| formula | space group | method | enthalpy of formation [eV/atom] |
|---|---|---|---|
| Ga2Al4AsP2Sb3 | Pm, #6 | PET-OMat-S (machine-learned potential) | -0.26 |
| Pt2PBr | R3m, #160 | PBE+D3(BJ) | -0.21 |